| Compound | Space group | Theory | Remark | Formation energy from the elements [eV per atom] | experimental value |
|---|---|---|---|---|---|
| BaPdInAl2 | I4mm | r2SCAN+SOC | - | -0.55 | - |
| Ca₂PtN₂ | I4/mmm | HSE06 hybrid DFT | doubtful: it includes the strain energy of another functional's geometry | -0.57 | - |
| WNbSi | Pmmn | optB88-vdW | - | -0.30 | - |
| Zr₃Te | Pm3̄n | DFT (PBEsol) | - | -0.44 | - |
| Li2CrOCl5 | Cm | HSE06 hybrid DFT | - | -1.37 | - |
| PbC₂Si₅ | Cm | DFT-LDA | doubtful: it includes the strain energy of another functional's geometry | 0.41 | - |
| Ti₄CuAg | Cmmm | r2SCAN meta-GGA | - | -0.07 | - |
| LaYAuZn | F4̄3m | DFT (PBEsol) | - | -0.52 | - |
| Ru₂PtCuAl₄ | C222 | MACE-MPA-0 (machine-learned potential) | - | -0.63 | - |
| MnMo₃S₈ | R3̄m | HSE06 hybrid DFT | doubtful: it includes the strain energy of another functional's geometry | -0.52 | - |
| WPtCu | I4mm | r2SCAN meta-GGA | - | -0.04 | - |
| NbV₂N | C2/m | PET-OMat-S (machine-learned potential) | - | -0.73 | - |
| Mg₃PtPd₂ | P4/mmm | DFT (PBEsol) | - | -0.74 | - |
| Mg₃Sb₂O₈ | R3̄m | r2SCAN+rVV10 | - | -2.15 | - |
| copper(II) oxide | P4₂/mmc | DFT (PBEsol) | - | -0.62 | CuO (C2/c): formation enthalpy -37.1 kcal/mol, or -0.804 eV/atom (298 K) |
| Y₂In₂Se₅S | Cm | optB88-vdW | - | -1.28 | - |